SiO2(101) (α-cristobalite, 4.9 single silanols/nm²), band of the Si-O stretch of OH bonded to Si (mixed with the bend of OH bonded to Si; motion of the slab's own bonds; 5 modes per cell) at the reacting site after the step Hf-O-H* + AlMe3 → Hf-O-AlMe2* + CH4 (earlier: HfCl4 binds at O-H and loses Cl as HCl, then H2O replaces the grafted group's Cl with OH, releasing HCl (three times)), 1.6 nm² cell by DFT (PBEsol) (remark: the product may have lower forms) → mean bond length ⟨r⟩ of the stretching bonds 1.627 Å